Computed values

DFT (r2SCAN) gives the (111) surface plane of Al16Ru7Zr6 in No. 225 an adsorption energy of H by r2SCAN of -1.361 eV, an adsorption energy of CO by r2SCAN of -3.29 eV and an adsorption energy of H less that of CO by r2SCAN of 1.93 eV.
DFT (r2SCAN) gives the (110) surface plane of pyrochlore Ir2Ca2O7 (slab: large) an adsorption energy of H by r2SCAN of -2.986 eV.